DFT results

a free-standing (100) film of 2 cation layers cut from cubic (Fm-3m) ZrO2, bare, held to its symmetry / HSE06 on r²SCAN+rVV10 geometries (remark: not checked against measurements) / bulk energy difference ΔE, parent phase minus monoclinic (P21/c) phase: 169.9 meV per cation
isolated slab with 8 metal-atom layers built from bulk ferroelectric Pca21 HfO2 in the (101) orientation, polar axis c, with 5 H2O taken up on each face per 36 Å² cell / PBEsol on r²SCAN+rVV10 geometries (remark: not checked against measurements) / bulk energy difference ΔE, parent phase minus monoclinic (P21/c) phase: 60.0 meV per cation
isolated slab with 2 metal-atom layers built from bulk P42/nmc Hf0.5Zr0.5O2 in the (110) orientation, indexed on a 3.6 × 3.6 × 5.2 Å cell, Hf and Zr in alternate planes, bare, held to its symmetry / HSE06 on r²SCAN+rVV10 geometries (remark: not checked against measurements) / bulk energy difference ΔE, parent phase minus monoclinic (P21/c) phase: 124.8 meV per cation